Computed values

DFT (PBEsol) run on Ti on the Ni site at the (110) twin boundary in MnP-type NiSi, one solute atom per 0.68 nm² (remark: not checked against measurements; the fracture surfaces are metastable) finished: solute-induced change in the work of separation per solute atom in the Rice-Wang model, solute staying where cleavage leaves it (negative = embrittling) = -0.27 eV
DFT (r2SCAN) run on amorphous Ti42Si8N50 with one Ti atom replaced by K, mean over sites (remark: a learned potential made the glass) finished: Bader effective charge of K, positive for electron loss = 0.70 e, Bader atomic volume of K = 14.5 Å^3, magnetic moment per K atom = 0 μ_B, minimum interatomic distance to K = 2.45 angstrom
HSE06 + one-dimensional multiphonon theory run on theta-Al2O3 (C2/m), F on O's site, on the O site with 3 Al neighbours at a mean 1.79 Å, net spin 1 μB at charge 0 and 0 μB at charge -1, in a metastable form at charge -1 (remark: one charge is never the lowest (negative U); such values missed their lab check badly, and real capture can be far faster) finished: electron-capture cross section of the 0 charge state at room temperature, direct multiphonon process = 1.6e-15 cm², electron-capture cross section of the 0 charge state at 150 K, direct multiphonon process = 4.3e-16 cm², electron-capture cross section of the 0 charge state at 450 K, direct multiphonon process = 3.8e-15 cm², direct multiphonon rate coefficient for electron capture at room temperature into the defect with initial charge q = 0 = 3e-08 cm³/s, activation energy of the electron capture cross-section near 300 K, charge state 0 = 0.06 eV
ωB97X-D3(BJ) run on the gas-phase protolysis Zr(NH2)F3 + NH3 → Zr(NH2)2F2 + HF finished: entropy change of the reaction at 298 K and 1 bar = -7.6 J/(mol K), zero-point vibrational energy contribution to the heat of reaction = -6.1 kJ mol⁻¹
r2SCAN on HSE06 geometries run on GaN, Al-Fe pair (Al_Ga–Fe_Ga), charge 0, spin 5/2, about C1 symmetry, nucleus: Ga with 4 N at 1.94 to 1.95 Å, 3.18 Å from the atom with the most spin, the higher in isotropic coupling's size of 2 such (remark: the isotropic part lacks core polarization; in a test radical the isotropic part was over 25% off the all-electron value) finished: ⁶⁹Ga isotropic hyperfine coupling = 7.54 MHz, anisotropic part (A∥ − a_iso)/2 of the ⁶⁹Ga hyperfine interaction = 0.99 MHz
transition-state theory on HSE06-D3(BJ)//r2SCAN+rVV10 with a ωB97M-V cluster correction run on Si(111) with a single chlorine atom chemisorbed on each first-layer silicon atom, etch step (*Si)3SiCl + H2O(g) → (*Si)2SiCl(OH) + *SiH (H2O breaking the Si-Si back bond), 1.15 nm² cell (remark: r2SCAN+rVV10 missed its lab check on barriers) finished: log10 of the elementary-step rate per free surface site in s⁻¹ from the gas at p = 1 Torr and T = 25 °C = -35.1, log10 of the elementary-step rate per free surface site in s⁻¹ from the gas at p = 1 Torr and T = 250 °C = -19.1, log10 of the elementary-step rate per free surface site in s⁻¹ from the gas at p = 1 Torr and T = 600 °C = -10.4
RPBE//rev-vdW-DF2 run on adsorbed SiH2Cl2 on Si-terminated Mo3Si(110) carrying 17.0 pre-adsorbed O per nm², 1.35 nm² cell (remark: the same calculation in rev-vdW-DF2 missed its lab check on clean surfaces; the surface itself rearranges; the layer rearranges into a lower form than its reference; it may split as it lands; an adsorbed state may be short-lived; the search may have missed a lower arrangement of the layer; may include a further rebuilding of the surface; it binds differently on the clean surface) finished: ΔE_ads relative to the clean surface (positive = weaker adsorption) = 0.91 eV
LAK on r2SCAN geometries run on amorphous phase of In-Ga-Zn-O with 2:3:1 cation stoichiometry, Ga atom (neighbours O at 1.85, 1.86 and 1.87 Å; H at 1.62 Å; nearest metal Ga at 3.05 Å; 1.62 Å from the defect) at an O vacancy holding one H (charge +1; as H on metal; the missing O was bonded to 2 In and 2 Ga; nearest metals Ga at 1.9 Å, Ga at 2.2 Å, In at 2.4 Å, In at 2.4 Å and Zn at 3.5 Å) (remark: such values missed their lab check; a learned potential made the glass) finished: nuclear quadrupole coupling constant C_Q of ⁷¹Ga = 8.5 MHz, asymmetry parameter η of the electric field gradient tensor = 0.40
PBEsol ΔSCF on r2SCAN+rVV10 geometries run on clean Al(111) surface, surface Al atom (bonded to 9 Al, and to C of the adsorbate; level with the adsorbate-free surface's top heavy atom) beside the adsorbed product of the step Ni(CO)4 → Ni(CO)3* + CO*, coverage 0.91 per nm² (remark: its lab check passed, but had no case like this; the product may have lower forms) finished: Al 2p3/2 binding energy (referenced to the Fermi level, calibrated to one measured line) = 72.87 eV, ΔBE(Al 2p3/2) vs. the substrate peak = 0.23 eV
PBE0-D3(BJ)/SMD//B3LYP-D4 run on Si nitride Si-N bond cleavage by OH⁻ (Si(NH2)3-NH2 cluster, aqueous phase), 4 further explicit waters, etchant at 1 mol/L, associative path (remark: this method missed its lab check; the change with temperature is unreliable; ωB97M-V's Si-N barriers are far below those from measured etch rates) finished: common logarithm of the transition-state theory (TST) rate per bond per second in 1 molar etchant at 80 °C = 2.0
RPBE on r2SCAN geometries run on TiN (Fm-3m, #225), Sb-on-N substitution (Sb_N) (remark: not checked against measurements) finished: heat of solution of antimony (references: bulk Sb, N2) = 9.99 eV
LAK ΔSCF on r2SCAN geometries run on amorphous Ga-Zn oxide (Ga:Zn = 1:2), Ga atom (with a share of the trapped electrons; neighbours O at 1.89, 1.89 and 2.06 Å; nearest metal Zn at 2.52 Å; 1.95 Å from the defect) at an O vacancy (charge 0; the missing O was bonded to 2 Ga and 1 Zn; nearest metals Zn at 1.5 Å, Ga at 1.9 Å, Ga at 2.4 Å, Zn at 3.2 Å and Zn at 3.4 Å) (remark: not checked against measurements; a learned potential made the glass) finished: Ga 2p core-level shift (CLS) from the mean Ga binding energy in the pristine film = -0.47 eV